{"formula": "α-cristobalite SiO2(101) with a single-silanol density of 4.9 nm⁻²", "case": "band of the Si-H stretch of SiH bonded to two N and O (one mode per cell) at the reacting site after the step Hf-O-H* + SiH(NMe2)3 → Hf-O-SiH(NMe2)2* + HNMe2 (earlier: HfCl4 binds at O-H and loses Cl as HCl, then H2O replaces the grafted group's Cl with OH, releasing HCl (three times)), cell area 1.6 nm²", "xc": "rev-vdW-DF2", "remark": "such values missed their lab check in r2SCAN+rVV10; the product may have lower forms", "harmonic normal-mode frequency [cm⁻¹]": 2158}